## Ru2Pt3 [R-3m], (10-11) surface, 4.7 Å film
DFT-PBEsol results
D(E) averaged from about 0.2 eV below to about 0.2 eV above EF: 1.518 states/eV per atom

## Ag2Ga2STe3 [C2], P substituting for Te (site 1 of 2), 1 in 12
DFT (r2SCAN) results
cell length a: 12.86 Å
length of lattice vector b: 6.297 Å
c: 6.038 Å
average bond length at the dopant site (4 nearest neighbors): 2.406 Å
ΔV_atom/V_atom: -2.456 %

## WSi2C3 [Imm2], (010) surface, 4.8 Å film
DFT-PBEsol results
work function: 5.40 eV

## Na2In2SiS6 [Cc], neutral S interstitial, 44-atom cell, from the pure elements
BEEF-vdW results
remark: doubtful: it includes the strain energy of another functional's geometry
formation energy: 1.03 eV

## W5Mo (1 1 0) surface [C2/m], 12.0 Å film
vdW-DF2 results
remark: doubtful: it includes the strain energy of another functional's geometry
specific surface energy: 3.10 J/m2

## Hf5Ga2C3 [C2/m], neutral carbon vacancy defect (Vac(C)) (site 1 of 2), 30-atom cell
TM results
D(E) averaged from about 0.4 eV below to about 0.4 eV above EF: 0.341 states/eV per atom

## Ca2CoC [I-42d], Ba substituting for Ca, 1 in 12
DFT (r2SCAN) results
substitution energy E_sub: 0.55 eV

## Ta4AuSiC2 [P-6m2], copper dopant on a gold site (Cu(Au)), 1 in 4
HISS results
D(E) averaged from about 0.4 eV below to about 0.4 eV above EF: 0.317 states/eV per atom

## tetragonal VIr, cadmium dopant on an iridium site (Cd(Ir)), 1 in 16
DFT (r2SCAN) results
substitution energy E_sub: 1.71 eV

## AgNCO [R-3], cobalt dopant on a silver site (Co(Ag)), 8.33% Co
vdW-DF2 results
net μ_spin per cell: 2 Bohr magnetons
max. atomic spin moment ms: 1.875 Bohr magnetons

## PbSnTe2 [Amm2], two-dimensional crystal, 2 layers
rSCAN results
electron effective mass m*: 0.12 m_e

## PdTl2F5 [P4/mmm]
DFT (r2SCAN) results
D(E) averaged from about 0.4 eV below to about 0.4 eV above EF: 0.098 states/eV per atom

## Mg4IrCu [P4/mmm], (110) surface, 9.1 Å film
DFT (r2SCAN) results
calculated electronic band gap: 0.00 eV

## Sr6GeN2 [C2/m]
DFT-PBEsol results
Debye temperature from elastic constants: 229.6 K

## ordered Cd0.25Zn0.75S0.625Se0.375 [P3m1], neutral sulfur on the selenium site (S(Se)) (next to 4 Cd), 48-atom cell, from the pure elements
BEEF-vdW results
remark: doubtful: it includes the strain energy of another functional's geometry
formation energy: -0.47 eV

## SnPb5S3TeSe2 [Cm]
DFT (r2SCAN) results
strong-absorption edge at α = 10 × 10⁴ cm⁻¹: 1.567 eV
reflectivity at 589 nm: 49.14 %
refractive index at 589 nm: 5.298
k at 589 nm: 1.414
refractive index at 193 nm: 0.984
k at 193 nm: 1.575

## Sr2ZnGa2 [C2/m]
DFT (r2SCAN) results
softest optical mode frequency at q = 0 (negative if unstable): 54.44 1/cm

## Na3Ca2BiO6 (0 0 1) surface [Fddd], 14.9 Å film
LAK results
remark: doubtful: it includes the strain energy of another functional's geometry
specific surface energy: 1.12 J/m2

## Ir2CuZn3 [P2/m]
DFT (r2SCAN) results
Debye temperature from elastic constants: 336.4 K

## Ta4AlC3 [P63/mmc], Zr substituting for Al, 12.5% Zr
GAM results
D(E) averaged from about 0.4 eV below to about 0.4 eV above EF: 0.333 states/eV per atom

## Y2ZnIn [Fm-3m], (110) surface, 10.3 Å film
DFT (LDA) results
remark: doubtful
D(E) averaged from about 0.2 eV below to about 0.2 eV above EF: 0.973 states/eV per atom

## Mn2FePd3Ni6 [Amm2], neutral manganese vacancy defect (Vac(Mn)) (next to 7 Ni and 5 Pd), 24-atom cell
DFT (r2SCAN) results
average outward displacement of the defect's nearest neighbors: -0.035 Å
max. displacement of host atoms: 0.119 Å

## FePt3Ni4 [Immm]
DFT (r2SCAN) results
D(E) averaged from about 0.2 eV below to about 0.2 eV above EF: 0.804 states/eV per atom
spin polarization around the Fermi energy: -72.45 %
max. atomic spin moment ms: 3.413 Bohr magnetons

## aluminum niobate (1 1 0) surface [I41md], 9.1 Å film
hybrid DFT (HSE06) results
calculated lowest direct band-gap energy E_dir: 4.219 eV